Ca2SnGeSe4 (space group P2/m) (-1.5% biaxial strain in the (001) plane) was studied in TPSS, where its calculated minimum direct band gap equals 1.088 eV. Within PBEsol, MgSiO3 post-perovskite (space group Cmcm) is found to have a frequency of the lowest Γ-point optical mode (negative values denote imaginary frequencies) of 208.8 cm⁻¹, a lattice thermal conductivity at 300 K, averaged over x, y and z of 16.58 W/mK and a directionally averaged lattice thermal conductivity at 300 K without isotope scattering of 16.87 W/mK. Measurements on MgSiO3 (enstatite, Pbca) find a thermal conductivity of 4.34 W/(m K) (293 K). Within HISS, rhombohedral Lu2AsBi (space group R-3m) (-1.2% equibiaxial strain in (0001)) (remark: without LO-TO splitting) is found to have a highest Γ-point phonon frequency of 174 cm⁻¹. monoclinic MnIrTe4 (space group P2/m) was studied in HSE06, where its DOS near EF (about ±0.2 eV) equals 0.360 states/eV per atom, its spin polarization near EF equals 5.22 % and its largest local spin magnetic moment μ_spin equals 4.039 Bohr magnetons. Within r2SCAN, AlScN2 (space group C2/m) is found to have a mean Al-site bond distance (CN = 6) of 2.124 Å. hexagonal Ti4SiC2Sb (space group P-6m2) was studied in SevenNet-l3i5 (machine-learned potential) (remark: without LO-TO splitting), where its highest Γ-point phonon frequency equals 555 cm⁻¹. L12 Pt3Cr (+1.5% equibiaxial strain in (110)) was studied in HSE06, where its calculated electronic band gap equals 0.00 eV. tetragonal Al2Au4TiSc (space group P4/mmm) was studied in PBEsol, where its DOS near EF (about ±0.2 eV) equals 0.344 states/eV per atom. monoclinic In3Zr5HfN3 (space group Cm) was studied in GAM, where its volume per atom equals 17.7 Å³ per atom. Within vdW-DF-C09, MoCu (space group Amm2) (remark: doubtful: it includes the strain energy of another functional's geometry) is found to have a formation energy per atom of 0.28 eV/atom. Within mBEEF, orthorhombic Ge3C (space group Imm2) is found to have a DOS near EF (about ±0.2 eV) of 0.187 states/eV per atom. Within vdW-DF3-opt2, CdInAlSe3Te (space group P1) is found to have a volume per atom of 28.6 Å³ per atom.